Calculated properties

| compound | functional | remark | height of the Au atom above the outermost atomic plane (q = 0) [Å] | Bader charge of Au for the defect in charge state 0 [e] | total magnetic moment (spin only) in charge state -1 [Bohr magnetons] | Au–Se bond length to the nearest neighbor (q = -1) [Å] | height of the Au atom above the outermost atomic plane (q = -1) [Å] | Bader charge of Au for the defect in charge state -1 [e] |
|---|---|---|---|---|---|---|---|---|
| gold adatom on a free-standing trigonal-prismatic (2H) MoSe<sub>2</sub> monolayer | HSE06 hybrid DFT | such sites, shapes and spins missed their lab check | 2.19 | -0.06 | 0.0 | 2.91 | 2.25 | -0.37 |